Calculated properties

Compound  Symmetry  System  Functional  Remark  Specific surface energy [J m-2]
Nb2CoCuSn2  P3m1  (11-20) surface, 6.5 Å film  PET-OMat-S (machine-learned potential)  -  1.4
PbSnS2  R-3m  (10-10) surface, 8.3 Å film  PBE  doubtful: it includes the strain energy of another functional's geometry  0.4